Calculated properties

crystal, case, method, B–O_LG distance (LG: leaving group) [Å], absolute value of the imaginary frequency [cm⁻¹]
the third transition state in the aqueous cleavage of the B-O bond of BF2-OSi(OH)3 (a cluster model of borosilicate glass) by H3PO4 with H3O⁺, "3 further explicit waters, etchant at 1 mol/L, its parts already together, associative path; at this point: B-O breaks", B3LYP-D4/C-PCM, 2.249, 58